Sc<sub>6</sub>WO<sub>12</sub> [R-3], at a pressure of 4.5 GPa by DFT-r2SCAN (remark: doubtful) => electron effective mass 4.53 m_e
KNdSe<sub>2</sub> [R-3m] by MS1 (remark: not the ground state) => calculated band gap 1.30 eV
GeH<sub>3</sub>Br [Cmc2<sub>1</sub>] by r2SCAN-L (remark: doubtful: it includes the strain energy of another functional's geometry) => formation energy -0.17 eV/atom
Ni<sub>3</sub>PdPt<sub>4</sub>Pb<sub>4</sub> [I4mm], -1.5% (100) biaxial strain by PET-OMat-S (machine-learned potential) => volume 18.1 Å³/atom
NaNbS<sub>2</sub> [P-6m2] by DFT (LDA) (remark: doubtful: it includes the strain energy of another functional's geometry) => formation energy -1.41 eV/atom
ordered NbS<sub>1.5</sub>Te<sub>0.5</sub>, isolated sheet by DFT-r2SCAN => lattice constant a 3.439 Å, lattice constant b 5.950 Å, mean distance to the nearest neighbour 2.525 Å, height between the outermost atoms 3.497 Å, shortest distance from S to its first shell of neighbours 2.457 Å, longest distance from S to its first shell of neighbours 2.494 Å
FeCo2Pt4Ni [P2/m] by EAM (force field) (remark: without LO-TO splitting) => highest zone-center phonon 244 cm-1
C<sub>5</sub>FeS<sub>5</sub> [C2/c] by HSE12 => calculated smallest direct gap 3.177 eV, hole mass (harmonic mean over directions) 1.772 m_e